DFT results

At the r2SCAN meta-GGA level, LaCo9Si4 (I4/mcm) shows an energy gain ΔE of the spin-spiral (SS) state vs. the lowest collinear state of 0.0 meV per magnetic atom, a canting angle from collinear alignment of the spin spiral's closest spins that rotate relative to each other of 0.00 deg and a spin-spiral twist rate q of 0 ° per nm.
According to r²SCAN+rVV10, V4SbTe3 (P63/mmc) has an energy gain ΔE of the spin-spiral (SS) state vs. the lowest collinear state of 0.0 meV per magnetic atom, a spin-spiral twist rate q of 0 ° per nm, a canting angle from collinear alignment of the spin spiral's closest spins that rotate relative to each other of 0.00 deg and a relative reduction in the energy cost of a spin twist due to competing magnetic couplings of 10 %.
According to r2SCAN meta-GGA, KBa5Hf4OsTcO18 (P2/m) has an energy gain ΔE of the spin-spiral (SS) state vs. the lowest collinear state of 4.9 meV per magnetic atom, a spin-spiral twist rate q of 177 ° per nm, a spin-spiral period of 20 angstrom and a canting angle from collinear alignment of the spin spiral's closest spins that rotate relative to each other of 77 deg.
According to r²SCAN+U, Cu2MnFeO4 (P-1) has an energy gain ΔE of the spin-spiral (SS) state vs. the lowest collinear state of 0.0 meV per magnetic atom, a spin-spiral twist rate q of 0 ° per nm, a canting angle from collinear alignment of the spin spiral's closest spins that rotate relative to each other of 0.00 deg and a relative reduction in the energy cost of a spin twist due to competing magnetic couplings of 50 %.
According to r²SCAN+U, Li6MgNiCr6O14 (R-3) has an energy gain ΔE of the spin-spiral (SS) state vs. the lowest collinear state of 0.0 meV per magnetic atom, a spin-spiral twist rate q of 0 ° per nm and a canting angle from collinear alignment of the spin spiral's closest spins that rotate relative to each other of 0.00 deg.
At the r2SCAN meta-GGA level, KIrO4 (I41/amd) shows an energy gain ΔE of the spin-spiral (SS) state vs. the lowest collinear state of 1.9 meV per magnetic atom, a spin-spiral twist rate q of 276 ° per nm, a spin-spiral period of 13 angstrom and a canting angle from collinear alignment of the spin spiral's closest spins that rotate relative to each other of 56 deg.
According to r2SCAN meta-GGA, K3LiMg2Mn2Zn7P8Te (Cm) has an energy gain ΔE of the spin-spiral (SS) state vs. the lowest collinear state of 7.1 meV per magnetic atom, a spin-spiral twist rate q of 334 ° per nm, a spin-spiral period of 11 angstrom and a canting angle from collinear alignment of the spin spiral's closest spins that rotate relative to each other of 68 deg.
At the r²SCAN+U level, Cd2NiO3 (P-3m1) shows an energy gain ΔE of the spin-spiral (SS) state vs. the lowest collinear state of 0.6 meV per magnetic atom, a spin-spiral twist rate q of 288 ° per nm, a spin-spiral period of 13 angstrom and a canting angle from collinear alignment of the spin spiral's closest spins that rotate relative to each other of 88 deg.
At the r2SCAN meta-GGA level, Sr2MnO3 (Pca21) shows an energy gain ΔE of the spin-spiral (SS) state vs. the lowest collinear state of 2.7 meV per magnetic atom and a canting angle from collinear alignment of the spin spiral's closest spins that rotate relative to each other of 71 deg.
At the r²SCAN+U level, ZnMn3O4 (Pmm2) shows an energy gain ΔE of the spin-spiral (SS) state vs. the lowest collinear state of 2.8 meV per magnetic atom, a spin-spiral twist rate q of 328 ° per nm, a spin-spiral period of 11 angstrom and a canting angle from collinear alignment of the spin spiral's closest spins that rotate relative to each other of 73 deg.
At the r2SCAN meta-GGA level, In6IrO12 (R-3) shows an energy gain ΔE of the spin-spiral (SS) state vs. the lowest collinear state of 0.0 meV per magnetic atom, a spin-spiral twist rate q of 0 ° per nm, a canting angle from collinear alignment of the spin spiral's closest spins that rotate relative to each other of 0.00 deg and a relative reduction in the energy cost of a spin twist due to competing magnetic couplings of 70 %.
At the r²SCAN+U+rVV10 level, KFe(HAsO4)(H2AsO4)2·H2O (Pc) shows an energy gain ΔE of the spin-spiral (SS) state vs. the lowest collinear state of 0.0 meV per magnetic atom, a relative reduction in the energy cost of a spin twist due to competing magnetic couplings of 0.00 %, a canting angle from collinear alignment of the spin spiral's closest spins that rotate relative to each other of 0.00 deg and a spin-spiral twist rate q of 0 ° per nm.
At the r²SCAN+U level, Lu2CuFeO5 (P-6m2) shows an energy gain ΔE of the spin-spiral (SS) state vs. the lowest collinear state of 10.4 meV per magnetic atom, a spin-spiral twist rate q of 716 ° per nm, a spin-spiral period of 5 angstrom and a canting angle from collinear alignment of the spin spiral's closest spins that rotate relative to each other of 60 deg.
At the r2SCAN meta-GGA level, Gd3In5O12 (P-3m1) shows an energy gain ΔE of the spin-spiral (SS) state vs. the lowest collinear state of 0.5 meV per magnetic atom.
At the r2SCAN meta-GGA level, InRuO4 (P21/c) shows an energy gain ΔE of the spin-spiral (SS) state vs. the lowest collinear state of 0.0 meV per magnetic atom, a relative reduction in the energy cost of a spin twist due to competing magnetic couplings of 40 %, a canting angle from collinear alignment of the spin spiral's closest spins that rotate relative to each other of 0.00 deg and a spin-spiral twist rate q of 0 ° per nm.
At the r2SCAN meta-GGA level, LiPb4MnTa5S11 (R3m) shows an energy gain ΔE of the spin-spiral (SS) state vs. the lowest collinear state of 35.4 meV per magnetic atom, a spin-spiral twist rate q of 355 ° per nm, a spin-spiral period of 10 angstrom and a canting angle from collinear alignment of the spin spiral's closest spins that rotate relative to each other of 60 deg.
At the r²SCAN+U level, NaFe4In2SbO12 (P21/c) shows an energy gain ΔE of the spin-spiral (SS) state vs. the lowest collinear state of 6.4 meV per magnetic atom.
According to r²SCAN+U, MnFeVO5 (Pnma) has an energy gain ΔE of the spin-spiral (SS) state vs. the lowest collinear state of 0.0 meV per magnetic atom, a spin-spiral twist rate q of 0 ° per nm, a canting angle from collinear alignment of the spin spiral's closest spins that rotate relative to each other of 0.00 deg and a relative reduction in the energy cost of a spin twist due to competing magnetic couplings of 75 %.
According to r²SCAN+U, MnTiF6 (R-3) has an energy gain ΔE of the spin-spiral (SS) state vs. the lowest collinear state of 0.0 meV per magnetic atom, a canting angle from collinear alignment of the spin spiral's closest spins that rotate relative to each other of 0.00 deg and a spin-spiral twist rate q of 0 ° per nm.
According to r²SCAN+U, CdFeInTiO6 (Pmn21) has an energy gain ΔE of the spin-spiral (SS) state vs. the lowest collinear state of 11.7 meV per magnetic atom, a spin-spiral twist rate q of 419 ° per nm, a spin-spiral period of 9 angstrom and a canting angle from collinear alignment of the spin spiral's closest spins that rotate relative to each other of 39 deg.
At the r2SCAN meta-GGA level, Y2MnNi2Ge5 (Ibam) shows an energy gain ΔE of the spin-spiral (SS) state vs. the lowest collinear state of 0.0 meV per magnetic atom, a spin-spiral twist rate q of 0 ° per nm and a canting angle from collinear alignment of the spin spiral's closest spins that rotate relative to each other of 0.00 deg.
According to r²SCAN+U, Cu4Cd4MnFe3Sn4O20 (Pmm2) has an energy gain ΔE of the spin-spiral (SS) state vs. the lowest collinear state of 4.3 meV per magnetic atom and a canting angle from collinear alignment of the spin spiral's closest spins that rotate relative to each other of 74 deg.
At the r²SCAN+U level, Zn5Fe2O8 (R3m) shows an energy gain ΔE of the spin-spiral (SS) state vs. the lowest collinear state of 8.7 meV per magnetic atom, a spin-spiral twist rate q of 372 ° per nm, a spin-spiral period of 10 angstrom and a canting angle from collinear alignment of the spin spiral's closest spins that rotate relative to each other of 60 deg.
At the r2SCAN meta-GGA level, MnAlB (C2/m) shows an energy gain ΔE of the spin-spiral (SS) state vs. the lowest collinear state of 0.0 meV per magnetic atom, a relative reduction in the energy cost of a spin twist due to competing magnetic couplings of 20 %, a canting angle from collinear alignment of the spin spiral's closest spins that rotate relative to each other of 0.00 deg and a spin-spiral twist rate q of 0 ° per nm.